First-principles data

Zn3S2Se (P3m1); GLLB-SC; mean electron mass: 0.17 m_e